First-principles data

amorphous In-Ga oxide (In:Ga = 1:1), In atom (neighbours O at 2.07, 2.10, 2.10, 2.16 and 2.26 Å; nearest metal In at 3.17 Å; 5.02 Å from the defect) at an O vacancy (charge +1; the missing O was bonded to 1 In and 2 Ga; nearest metals In at 1.5 Å, Ga at 1.8 Å, Ga at 3.5 Å, Ga at 3.5 Å and In at 3.5 Å)
functional: r²SCAN
remark: not checked against measurements; a learned potential made the glass; this method's Ga and In couplings were 30 to 70% too small in two measured radicals; the isotropic part lacks core polarization; this form is never the stable one in HSE06
isotropic hyperfine constant A_iso of ¹¹⁵In: 50.3 MHz
principal value of A(¹¹⁵In) with the smallest magnitude: 46.8 MHz
¹¹⁵In hyperfine interaction along the principal axis of second-strongest coupling: 47.7 MHz
¹¹⁵In hyperfine coupling tensor principal component (largest in magnitude): 56.4 MHz

low-density amorphous InGaZnO4 (5.53 g/cm³), In atom (neighbours O at 2.08, 2.12, 2.16, 2.17, 2.27 and 2.58 Å; nearest metal Ga at 2.99 Å; 4.58 Å from the defect) at an O vacancy holding one H (charge 0; as H on metal; the missing O was bonded to 1 In, 1 Ga and 1 Zn; nearest metals Zn at 1.8 Å, In at 2.4 Å, Ga at 2.8 Å, In at 3.2 Å and Zn at 3.4 Å)
functional: HSE06 on r2SCAN geometries
remark: not checked against measurements; a learned potential made the glass; it may ionize in a larger cell; this method's Ga and In couplings were 30 to 70% too small in two measured radicals; the isotropic part lacks core polarization; this form is never the stable one in HSE06
isotropic hyperfine constant A_iso of ¹¹⁵In: 68.7 MHz
principal value of A(¹¹⁵In) with the smallest magnitude: 67.4 MHz
¹¹⁵In hyperfine interaction along the principal axis of second-strongest coupling: 67.8 MHz
¹¹⁵In hyperfine coupling tensor principal component (largest in magnitude): 70.9 MHz

In-Ga-Zn oxide (amorphous, 4:2:3 metal atomic ratio), In atom (neighbours O at 2.12, 2.12, 2.15, 2.17 and 2.24 Å; nearest metal In at 2.98 Å; 2.57 Å from the defect) at an O vacancy (charge +1; the missing O was bonded to 3 In and 1 Zn; nearest metals Zn at 2.0 Å, In at 2.1 Å, In at 2.6 Å, In at 3.1 Å and Zn at 3.6 Å)
functional: r²SCAN
remark: not checked against measurements; a learned potential made the glass; it may ionize in a larger cell; this method's Ga and In couplings were 30 to 70% too small in two measured radicals; the isotropic part lacks core polarization; this form is never the stable one in HSE06
isotropic hyperfine constant A_iso of ¹¹⁵In: 266 MHz
principal value of A(¹¹⁵In) with the smallest magnitude: 260 MHz
¹¹⁵In hyperfine interaction along the principal axis of second-strongest coupling: 261 MHz
¹¹⁵In hyperfine coupling tensor principal component (largest in magnitude): 277 MHz

amorphous indium-gallium oxide (1:5 In:Ga), In atom (neighbours O at 2.08, 2.09, 2.10, 2.22 and 2.38 Å; nearest metal Ga at 2.92 Å; 2.24 Å from the defect) at an O vacancy (charge +1; the missing O was bonded to 2 In and 2 Ga; nearest metals Ga at 2.1 Å, In at 2.2 Å, In at 2.2 Å, Ga at 2.6 Å and Ga at 3.1 Å)
functional: LAK on r2SCAN geometries
remark: not checked against measurements; a learned potential made the glass; the isotropic part lacks core polarization; this form is never the stable one in HSE06
isotropic hyperfine constant A_iso of ¹¹⁵In: 1223 MHz
principal value of A(¹¹⁵In) with the smallest magnitude: 1172 MHz
¹¹⁵In hyperfine interaction along the principal axis of second-strongest coupling: 1177 MHz
¹¹⁵In hyperfine coupling tensor principal component (largest in magnitude): 1319 MHz

amorphous In2O3, In atom (neighbours O at 2.08, 2.08, 2.21 and 2.37 Å; nearest metal In at 3.06 Å; 2.01 Å from the defect) with the most spin in its sphere at an O vacancy (charge +1; the missing O was bonded to 4 In; nearest metals In at 2.0 Å, In at 2.3 Å, In at 2.4 Å, In at 2.8 Å and In at 4.0 Å)
functional: LAK on r2SCAN geometries
remark: not checked against measurements; a learned potential made the glass; it may ionize in a larger cell; the isotropic part lacks core polarization; this form is never the stable one in HSE06
isotropic hyperfine constant A_iso of ¹¹⁵In: 3406 MHz
principal value of A(¹¹⁵In) with the smallest magnitude: 3327 MHz
¹¹⁵In hyperfine interaction along the principal axis of second-strongest coupling: 3336 MHz
¹¹⁵In hyperfine coupling tensor principal component (largest in magnitude): 3554 MHz

In-Ga-Zn oxide (amorphous, 3:2:1 metal atomic ratio), In atom (neighbours O at 2.04, 2.05, 2.12 and 2.34 Å; nearest metal Ga at 3.15 Å; 2.19 Å from the defect) at an O vacancy (charge +1; the missing O was bonded to 2 In and 2 Ga; nearest metals Ga at 1.8 Å, Ga at 1.9 Å, In at 2.2 Å, In at 2.4 Å and Ga at 3.5 Å)
functional: HSE06 on r2SCAN geometries
remark: not checked against measurements; a learned potential made the glass; this method's Ga and In couplings were 30 to 70% too small in two measured radicals; the isotropic part lacks core polarization; this form is never the stable one in HSE06
isotropic hyperfine constant A_iso of ¹¹⁵In: -30.2 MHz
principal value of A(¹¹⁵In) with the smallest magnitude: -23.4 MHz
¹¹⁵In hyperfine interaction along the principal axis of second-strongest coupling: -33.4 MHz
¹¹⁵In hyperfine coupling tensor principal component (largest in magnitude): -33.8 MHz

In-Ga-Zn oxide (amorphous, 3:1:2 metal atomic ratio), In atom (neighbours O at 2.04, 2.08, 2.19 and 2.20 Å; nearest metal Zn at 3.01 Å; 1.9 Å from the defect) with the most spin in its sphere at an O vacancy (charge +1; the missing O was bonded to 4 In; nearest metals In at 1.9 Å, In at 2.2 Å, In at 2.3 Å, In at 2.4 Å and Ga at 3.4 Å)
functional: HSE06 on r2SCAN geometries
remark: not checked against measurements; a learned potential made the glass; it may ionize in a larger cell; this method's Ga and In couplings were 30 to 70% too small in two measured radicals; the isotropic part lacks core polarization
isotropic hyperfine constant A_iso of ¹¹⁵In: 2848 MHz
principal value of A(¹¹⁵In) with the smallest magnitude: 2767 MHz
¹¹⁵In hyperfine interaction along the principal axis of second-strongest coupling: 2773 MHz
¹¹⁵In hyperfine coupling tensor principal component (largest in magnitude): 3004 MHz

amorphous In-Ga-Zn oxide (In:Ga:Zn = 2:1:3), In atom (neighbours O at 2.10, 2.11, 2.12, 2.16 and 2.22 Å; nearest metal Ga at 3.08 Å; 2.45 Å from the defect) at an O vacancy (charge +1; the missing O was bonded to 2 In, 1 Ga and 1 Zn; nearest metals Ga at 1.8 Å, In at 2.3 Å, In at 2.4 Å, Zn at 2.5 Å and Ga at 3.2 Å)
functional: r²SCAN
remark: not checked against measurements; a learned potential made the glass; it may ionize in a larger cell; this method's Ga and In couplings were 30 to 70% too small in two measured radicals; the isotropic part lacks core polarization; this form is never the stable one in HSE06
isotropic hyperfine constant A_iso of ¹¹⁵In: 267 MHz
principal value of A(¹¹⁵In) with the smallest magnitude: 257 MHz
¹¹⁵In hyperfine interaction along the principal axis of second-strongest coupling: 258 MHz
¹¹⁵In hyperfine coupling tensor principal component (largest in magnitude): 286 MHz

amorphous In-Ga-Zn oxide (In:Ga:Zn = 2:3:1), In atom (neighbours O at 2.08, 2.13, 2.16, 2.22 and 2.22 Å; nearest metal Zn at 3.22 Å; 2.46 Å from the defect) at an O vacancy (charge +1; the missing O was bonded to 2 In and 1 Ga; nearest metals Ga at 1.8 Å, In at 2.5 Å, In at 2.5 Å, Zn at 2.9 Å and Ga at 3.0 Å)
functional: r²SCAN
remark: not checked against measurements; a learned potential made the glass; it may ionize in a larger cell; this method's Ga and In couplings were 30 to 70% too small in two measured radicals; the isotropic part lacks core polarization; this form is never the stable one in HSE06
isotropic hyperfine constant A_iso of ¹¹⁵In: 403 MHz
principal value of A(¹¹⁵In) with the smallest magnitude: 394 MHz
¹¹⁵In hyperfine interaction along the principal axis of second-strongest coupling: 395 MHz
¹¹⁵In hyperfine coupling tensor principal component (largest in magnitude): 421 MHz

amorphous In-Ga oxide (In:Ga = 2:1), In atom (neighbours O at 2.11, 2.13, 2.15, 2.17 and 2.26 Å; nearest metal In at 3.16 Å; 4.7 Å from the defect) at an O vacancy (charge +1; the missing O was bonded to 3 In and 1 Ga; nearest metals In at 1.9 Å, In at 2.1 Å, Ga at 2.2 Å, In at 2.7 Å and Ga at 3.3 Å)
functional: r²SCAN
remark: not checked against measurements; a learned potential made the glass; this method's Ga and In couplings were 30 to 70% too small in two measured radicals; the isotropic part lacks core polarization; this form is never the stable one in HSE06
isotropic hyperfine constant A_iso of ¹¹⁵In: 46.9 MHz
principal value of A(¹¹⁵In) with the smallest magnitude: 45.5 MHz
¹¹⁵In hyperfine interaction along the principal axis of second-strongest coupling: 45.7 MHz
¹¹⁵In hyperfine coupling tensor principal component (largest in magnitude): 49.5 MHz

amorphous In-Ga-Zn oxide (In:Ga:Zn = 1:4:1), In atom (neighbours O at 2.14, 2.15, 2.16, 2.22 and 2.23 Å; nearest metal Ga at 3.00 Å; 4.3 Å from the defect) at an O vacancy (charge +1; the missing O was bonded to 1 In and 2 Ga; nearest metals In at 1.2 Å, Ga at 2.6 Å, Ga at 3.1 Å, Ga at 3.3 Å and Zn at 3.4 Å)
functional: r²SCAN
remark: not checked against measurements; a learned potential made the glass; this method's Ga and In couplings were 30 to 70% too small in two measured radicals; the isotropic part lacks core polarization; this form is never the stable one in HSE06
isotropic hyperfine constant A_iso of ¹¹⁵In: 74.0 MHz
principal value of A(¹¹⁵In) with the smallest magnitude: 73.5 MHz
¹¹⁵In hyperfine interaction along the principal axis of second-strongest coupling: 74.0 MHz
¹¹⁵In hyperfine coupling tensor principal component (largest in magnitude): 74.6 MHz

amorphous indium-zinc oxide (1:1 In:Zn), In atom (neighbours O at 2.11, 2.13, 2.18, 2.22, 2.25 and 2.33 Å; nearest metal Zn at 2.98 Å; 5.38 Å from the defect) at an O vacancy (charge +1; the missing O was bonded to 1 In and 2 Zn; nearest metals Zn at 1.7 Å, Zn at 1.9 Å, In at 2.4 Å, In at 3.4 Å and Zn at 3.6 Å)
functional: LAK on r2SCAN geometries
remark: not checked against measurements; a learned potential made the glass; it may ionize in a larger cell; the isotropic part lacks core polarization; this form is never the stable one in HSE06
isotropic hyperfine constant A_iso of ¹¹⁵In: 70.5 MHz
principal value of A(¹¹⁵In) with the smallest magnitude: 68.0 MHz
¹¹⁵In hyperfine interaction along the principal axis of second-strongest coupling: 68.3 MHz
¹¹⁵In hyperfine coupling tensor principal component (largest in magnitude): 75.1 MHz

amorphous In-Ga-Zn oxide (In:Ga:Zn = 1:1:2), In atom (neighbours O at 2.08, 2.09, 2.15 and 2.17 Å; nearest metal Zn at 3.35 Å; 2.25 Å from the defect) at an O vacancy (charge +1; the missing O was bonded to 2 In and 2 Zn; nearest metals Zn at 1.7 Å, In at 2.3 Å, In at 2.8 Å, Zn at 3.1 Å and Ga at 3.1 Å)
functional: r²SCAN
remark: not checked against measurements; a learned potential made the glass; it may ionize in a larger cell; this method's Ga and In couplings were 30 to 70% too small in two measured radicals; the isotropic part lacks core polarization; this form is never the stable one in HSE06
isotropic hyperfine constant A_iso of ¹¹⁵In: 151 MHz
principal value of A(¹¹⁵In) with the smallest magnitude: 149 MHz
¹¹⁵In hyperfine interaction along the principal axis of second-strongest coupling: 150 MHz
¹¹⁵In hyperfine coupling tensor principal component (largest in magnitude): 155 MHz

In-Ga-Zn oxide (amorphous, 1:2:1 metal atomic ratio), In atom (neighbours O at 2.03, 2.11, 2.14, 2.20 and 2.36 Å; nearest metal Ga at 3.15 Å; 2.75 Å from the defect) at an O vacancy (charge +1; the missing O was bonded to 3 In; nearest metals In at 2.0 Å, In at 2.2 Å, In at 2.8 Å, Ga at 3.3 Å and Ga at 3.9 Å)
functional: r²SCAN
remark: not checked against measurements; a learned potential made the glass; this method's Ga and In couplings were 30 to 70% too small in two measured radicals; the isotropic part lacks core polarization; this form is never the stable one in HSE06
isotropic hyperfine constant A_iso of ¹¹⁵In: 120 MHz
principal value of A(¹¹⁵In) with the smallest magnitude: 119 MHz
¹¹⁵In hyperfine interaction along the principal axis of second-strongest coupling: 120 MHz
¹¹⁵In hyperfine coupling tensor principal component (largest in magnitude): 122 MHz

amorphous In-Ga oxide (In:Ga = 1:2), In atom (neighbours O at 2.08, 2.13, 2.17, 2.18, 2.25 and 2.36 Å; nearest metal Ga at 2.98 Å; 6.02 Å from the defect) at an O vacancy holding one H (charge 0; as H on metal; the missing O was bonded to 2 In and 1 Ga; nearest metals Ga at 1.6 Å, In at 2.2 Å, In at 2.7 Å, Ga at 3.1 Å and Ga at 3.4 Å)
functional: LAK on r2SCAN geometries
remark: not checked against measurements; a learned potential made the glass; the isotropic part lacks core polarization; this form is never the stable one in HSE06
isotropic hyperfine constant A_iso of ¹¹⁵In: 251 MHz
principal value of A(¹¹⁵In) with the smallest magnitude: 243 MHz
¹¹⁵In hyperfine interaction along the principal axis of second-strongest coupling: 244 MHz
¹¹⁵In hyperfine coupling tensor principal component (largest in magnitude): 266 MHz

In-Ga-Zn oxide (amorphous, 2:1:2 metal atomic ratio), In atom (neighbours O at 2.10, 2.10, 2.11, 2.17 and 2.32 Å; nearest metal Zn at 3.08 Å; 5.3 Å from the defect) at an O vacancy (charge +1; the missing O was bonded to 3 In; nearest metals In at 2.1 Å, In at 2.2 Å, In at 2.6 Å, In at 3.3 Å and Zn at 3.5 Å)
functional: r²SCAN
remark: not checked against measurements; a learned potential made the glass; this method's Ga and In couplings were 30 to 70% too small in two measured radicals; the isotropic part lacks core polarization; this form is never the stable one in HSE06
isotropic hyperfine constant A_iso of ¹¹⁵In: 60.4 MHz
principal value of A(¹¹⁵In) with the smallest magnitude: 59.5 MHz
¹¹⁵In hyperfine interaction along the principal axis of second-strongest coupling: 59.8 MHz
¹¹⁵In hyperfine coupling tensor principal component (largest in magnitude): 61.9 MHz

In-Ga-Zn oxide (amorphous, 1:3:2 metal atomic ratio), In atom (neighbours O at 2.12, 2.16, 2.22, 2.24 and 2.35 Å; nearest metal Zn at 3.05 Å; 1.95 Å from the defect) with the most spin in its sphere at an O vacancy (charge +1; the missing O was bonded to 1 In and 2 Zn; nearest metals In at 2.0 Å, Zn at 2.0 Å, Zn at 2.5 Å, In at 3.4 Å and In at 3.4 Å)
functional: r²SCAN
remark: not checked against measurements; a learned potential made the glass; this method's Ga and In couplings were 30 to 70% too small in two measured radicals; the isotropic part lacks core polarization; this form is never the stable one in HSE06
isotropic hyperfine constant A_iso of ¹¹⁵In: 3169 MHz
principal value of A(¹¹⁵In) with the smallest magnitude: 3088 MHz
¹¹⁵In hyperfine interaction along the principal axis of second-strongest coupling: 3092 MHz
¹¹⁵In hyperfine coupling tensor principal component (largest in magnitude): 3328 MHz

In-Ga-Zn oxide (amorphous, 5:1:6 metal atomic ratio), In atom (neighbours O at 2.07, 2.07, 2.08 and 2.15 Å; nearest metal In at 3.11 Å; 2.02 Å from the defect) at an O vacancy (charge +1; the missing O was bonded to 2 In and 2 Zn; nearest metals Zn at 2.0 Å, In at 2.0 Å, In at 2.1 Å, Zn at 2.2 Å and Zn at 3.1 Å)
functional: r²SCAN
remark: not checked against measurements; a learned potential made the glass; it may ionize in a larger cell; this method's Ga and In couplings were 30 to 70% too small in two measured radicals; the isotropic part lacks core polarization; this form is never the stable one in HSE06
isotropic hyperfine constant A_iso of ¹¹⁵In: 315 MHz
principal value of A(¹¹⁵In) with the smallest magnitude: 302 MHz
¹¹⁵In hyperfine interaction along the principal axis of second-strongest coupling: 303 MHz
¹¹⁵In hyperfine coupling tensor principal component (largest in magnitude): 340 MHz

In-Ga-Zn oxide (amorphous, 3:1:1 metal atomic ratio), In atom (neighbours O at 2.02, 2.11, 2.13, 2.17 and 2.45 Å; nearest metal In at 3.24 Å; 4.25 Å from the defect) at an O vacancy (charge +1; the missing O was bonded to 2 In and 1 Ga; nearest metals Ga at 1.9 Å, In at 2.2 Å, In at 2.6 Å, In at 3.5 Å and In at 3.7 Å)
functional: HSE06 on r2SCAN geometries
remark: not checked against measurements; a learned potential made the glass; it may ionize in a larger cell; this method's Ga and In couplings were 30 to 70% too small in two measured radicals; the isotropic part lacks core polarization; this form is never the stable one in HSE06
isotropic hyperfine constant A_iso of ¹¹⁵In: 375 MHz
principal value of A(¹¹⁵In) with the smallest magnitude: 368 MHz
¹¹⁵In hyperfine interaction along the principal axis of second-strongest coupling: 369 MHz
¹¹⁵In hyperfine coupling tensor principal component (largest in magnitude): 387 MHz

In-Ga-Zn oxide (amorphous, 2:1:1 metal atomic ratio), In atom (neighbours O at 2.14, 2.18, 2.19, 2.20, 2.27 and 2.29 Å; nearest metal Ga at 3.02 Å; 3.91 Å from the defect) at an O vacancy (charge +1; the missing O was bonded to 2 In and 1 Ga; nearest metals In at 1.9 Å, Ga at 2.2 Å, In at 2.2 Å, Zn at 3.8 Å and In at 3.9 Å)
functional: r²SCAN
remark: not checked against measurements; a learned potential made the glass; this method's Ga and In couplings were 30 to 70% too small in two measured radicals; the isotropic part lacks core polarization; this form is never the stable one in HSE06
isotropic hyperfine constant A_iso of ¹¹⁵In: -21.2 MHz
principal value of A(¹¹⁵In) with the smallest magnitude: -20.9 MHz
¹¹⁵In hyperfine interaction along the principal axis of second-strongest coupling: -21.2 MHz
¹¹⁵In hyperfine coupling tensor principal component (largest in magnitude): -21.4 MHz

amorphous indium-zinc oxide (1:5 In:Zn), metal with the most spin at an O vacancy (charge +1)
functional: r²SCAN
remark: not checked against measurements; a learned potential made the glass; this method's Ga and In couplings were 30 to 70% too small in two measured radicals; the isotropic part lacks core polarization; such forms are almost never the stable ones; most sites may ionize in a larger cell
isotropic ¹¹⁵In hyperfine coupling (mean over 5 sites where that is In): 2137 MHz
minimum isotropic ¹¹⁵In hyperfine coupling constant among 5 sites where that atom is In: 1004 MHz
¹¹⁵In isotropic hyperfine constant A_iso (highest of the 5 sites at which that atom is In): 3814 MHz
scatter (1σ) of the isotropic ¹¹⁵In hyperfine coupling (over 5 sites where that is In): 1042 MHz

amorphous indium-zinc oxide (5:1 In:Zn), In atom (neighbours O at 2.10, 2.15, 2.18 and 2.19 Å; nearest metal In at 3.15 Å; 2.02 Å from the defect) with the most spin in its sphere at an O vacancy (charge +1; the missing O was bonded to 3 In; nearest metals In at 2.0 Å, In at 2.0 Å, In at 2.3 Å, Zn at 3.4 Å and Zn at 3.5 Å)
functional: LAK on r2SCAN geometries
remark: not checked against measurements; a learned potential made the glass; it may ionize in a larger cell; the isotropic part lacks core polarization; this form is never the stable one in HSE06
isotropic hyperfine constant A_iso of ¹¹⁵In: 2920 MHz
principal value of A(¹¹⁵In) with the smallest magnitude: 2850 MHz
¹¹⁵In hyperfine interaction along the principal axis of second-strongest coupling: 2855 MHz
¹¹⁵In hyperfine coupling tensor principal component (largest in magnitude): 3056 MHz